Simulation summary

We ran rev-vdW-DF2 on the (100) facet of Y3AsS2 [Immm, no. 71] (slab thickness = 7.9 Å) and found that its near-Fermi-level density of states (DOS, window half-width ≈ 0.2 eV) is 0.538 states/eV per atom. We ran r²SCAN on a (001) film of TaNb11 (about 15 Å thick) and found that its near-Fermi-level density of states (DOS, window half-width ≈ 0.2 eV) is 0.988 states/eV per atom. When Mg4ZrZn5 [P4/mmm] is calculated with HSE06 (remark: doubtful), the near-Fermi-level density of states (DOS, window half-width ≈ 0.2 eV) is 0.267 states/eV per atom. We ran HSE06 on the (001) facet of Y2GaTe [Cmcm, no. 63] (slab thickness = 10.3 Å) and found that its near-Fermi-level density of states (DOS, window half-width ≈ 0.2 eV) is 0.542 states/eV per atom. We ran LDA on ZrSn2Se6 [P-31m] and found that its near-Fermi-level density of states (DOS, window half-width ≈ 0.2 eV) is 0.224 states/eV per atom. We ran HISS on the (001) facet of MgScPt [Pnma, no. 62] (slab thickness = 4.1 Å) (remark: doubtful) and found that its near-Fermi-level density of states (DOS, window half-width ≈ 0.2 eV) is 0.464 states/eV per atom. When the (101) surface of La5Cu4Zn [P4/mmm] (3.5 Å film) is calculated with r²SCAN, the near-Fermi-level density of states (DOS, window half-width ≈ 0.2 eV) is 1.179 states/eV per atom. We ran PBEsol on the (100) surface of ScGeTe [P4/nmm] (9.6 Å film) (remark: doubtful) and found that its near-Fermi-level density of states (DOS, window half-width ≈ 0.2 eV) is 0.511 states/eV per atom. When the (110) facet of AgIn4 [I4/m, no. 87] (slab thickness = 19.5 Å) is calculated with PBEsol (remark: doubtful: the k-mesh, or the interpolation on it, may be too coarse), the near-Fermi-level density of states (DOS, window half-width ≈ 0.2 eV) is 0.439 states/eV per atom. When a (100) film of LaPdGe2Si (about 11 Å thick (on the ordered crystal's own axes)) is calculated with HSE06, the near-Fermi-level density of states (DOS, window half-width ≈ 0.2 eV) is 0.311 states/eV per atom. We ran r2SCAN+SOC on the (10-10) facet of Hf2Si [P-62m, no. 189] (slab thickness = 12.5 Å) and found that its near-Fermi-level density of states (DOS, window half-width ≈ 0.2 eV) is 0.670 states/eV per atom. We ran LDA on the (10-11) surface of RuCu2Al6 [P-3m1] (9.9 Å film) and found that its near-Fermi-level density of states (DOS, window half-width ≈ 0.2 eV) is 0.497 states/eV per atom.